glassy Si–C–N–H (17 at.% Si, 57 at.% C, 14 at.% N and 12 at.% H, 3.048 g/cc) by r2SCAN+rVV10 (remark: a learned potential made the glass) => Young's modulus 376.724 GPa, average coordination number Z 3.595, mean bond length 1.629 Å, E_form 0.133 eV per atom, hydrostatic pressure P 18.663 GPa
glassy Si–C–H (22 at.% Si, 44 at.% C and 34 at.% H, 2.087 g/cc) by r2SCAN+rVV10 (remark: a learned potential made the glass) => Young's modulus 132.840 GPa, mean bond length 1.815 Å, E_form 0.106 eV per atom, hydrostatic pressure P 0.595 GPa
amorphous Si58C42 at 2.380 g/cm³ by r2SCAN+rVV10 (remark: a learned potential made the glass) => Young's modulus 171.711 GPa, mean bond length 2.001 Å, E_form 0.299 eV per atom, hydrostatic pressure P -8.784 GPa
glassy Si–H (72 at.% Si and 28 at.% H, 2.238 g/cc) by r2SCAN+rVV10 (remark: a learned potential made the glass) => Young's modulus 90.990 GPa, average coordination number Z 4.010, mean bond length 2.319 Å, E_form 0.228 eV per atom, hydrostatic pressure P 5.301 GPa